DFT results

Within AM05, the (10-10) surface plane of hexagonal Zr6SnBi2 (No. 189) (13.3 Å thin film) (remark: doubtful: it includes the strain energy of another functional's geometry) is found to have a γ_surf of 1.5 J/m2.
Within optB88-vdW, orthorhombic Pt2Ni3GeSi3 (No. 38) is found to have an electronic density of states near the Fermi level (within about 0.4 eV) of 0.378 states/eV per atom.
The neutral point defect H_i in tetragonal Zn2PBr (No. 122) (32-atom supercell, referenced to the pure elements) was studied in HSE06 (remark: doubtful: it includes the strain energy of another functional's geometry), where its E_f equals 2.0 eV.
The point defect Li_Nb (7-fold site) in tetragonal Nb5Se4 (No. 87) (1 out of 15) was studied in r2SCAN, where its electronic density of states near the Fermi level (within about 0.4 eV) equals 0.438 states/eV per atom.
The point defect Cd_Bi (site 2 of 2) in rhombohedral barium bismuthate (1 out of 6) was studied in AM05, where its calculated width of the largest electronic gap close to E_F equals 0.422 eV and its calculated ε(lowest unoccupied) − ε(highest occupied) equals 0.000 eV.
Within HSE06, BeCd3Se4 (P-43m) is found to have a calculated bandgap of 2.1 eV.
The (110) surface plane of orthorhombic NiO2F (No. 20) (4.0 Å thin film) was studied in HSE06, where its VBM depth below vacuum equals 6.4 eV.
The (11-20) surface plane of rhombohedral NiCuF6 (No. 148) (4.9 Å thin film) was studied in HSEsol, where its calculated bandgap equals 2.9 eV.
Within PBEsol, the neutral point defect Sb_i in orthorhombic In2Ga6As3Sb5 (No. 42) (32-atom simulation cell) is found to have a calculated ε(lowest unoccupied) − ε(highest occupied) of 0.000 eV.
The neutral point defect V_Al (site 1 of 3) in tetragonal Y2RhAl8 (No. 123) (33-atom simulation cell) was studied in HISS, where its electronic density of states near the Fermi level (within about 0.4 eV) equals 0.243 states/eV per atom.
tetragonal SrSc4Zn5 (No. 123) was studied in r2SCAN, where its E_f equals -0.3 eV per atom.
monoclinic Ce2Ni2Al3Si5 (No. 8) was studied in PET-OMat-S (machine-learned potential), where its Voigt–Reuss–Hill shear modulus equals 50.73 GPa, its Young's modulus (Voigt–Reuss–Hill average) equals 129.8 GPa, its highest zone-center phonon frequency of the computed cell equals 403.0 cm⁻¹, its excess enthalpy over a mechanical mixture of Cmcm CeNiAl4 and Cmcm CeNiSi4 equals -41.72 meV per atom, its polycrystalline Poisson's ratio ν (Hill average) equals 0.279 and its longitudinal sound speed in the polycrystalline material equals 5.643 km s⁻¹.